Simulation summary

Within r²SCAN+rVV10, InAlGa2O6 in Cm is found to have a harmonic average of the effective mass of holes over crystal directions of 2.798 m_e and an excess enthalpy over a mechanical mixture of Cm InAl3O6 and Cm InGa3O6 of 4.470 meV/atom.